Cd2Cs2SnTe4(010) (space group C2/m), d_slab = 4.6 Å | r2SCAN meta-GGA | conduction band minimum below the vacuum level: 2.65 eV
MnPd2O6 (space group P-31m), sheet, 1 layer | r2SCAN+rVV10 | conduction band minimum below the vacuum level: 6.37 eV